Calculated properties

RbLuZnF$_{6}$ [Pnma, no. 62] / PBE0 / formation enthalpy: -3.4 eV/atom
TaMo$_{3}$O$_{8}$ [P1, no. 1] / r2SCAN (remark: the magnetic order is undecided) / net magnetization: 0.0 μ_B/atom